Simulation summary

crystal  symmetry  theory  result
CeBr₃F  Pmma, orthorhombic  HSE06  computed minimum direct band gap 1.54 eV; computed SOC-corrected band gap 1.48 eV
CdIn₂UCl₈  P2/m, monoclinic  r2SCAN+U  VB effective density of states at 300 K 2.9e+19 cm^-3; valence-band separation Ev1 − Ev2 within the VBM spin channel 0.54 eV; energy spacing ΔE between the α- and β-spin valence-band tops 0.15 eV